Computed values

An O atom (bonded to 1 Ga and 2 Zn; 3.16 Å from the defect) at interstitial H (charge -1; as a hydroxyl; nearest metals Ga at 2.6 Å, Zn at 2.6 Å, Zn at 2.7 Å, In at 3.0 Å and Ga at 3.2 Å) in amorphous InGaZnO4 was studied in r2SCAN (remark: not checked against measurements; a learned potential made the glass; it may ionize in a larger cell; metals trap two of the electrons, and in HSE06 such forms are almost never as stable as charge +1; includes a lasting rearrangement of the glass; without the cell's charged background, about 0.2 eV higher per unit of positive charge; with the core hole its sign may differ), where its initial-state ΔBE(O 1s) vs. the O mean in the defect-free film equals -0.04 eV and its initial-state O 1s core-level binding energy shift relative to the same atom in the defect-free structure equals -0.06 eV.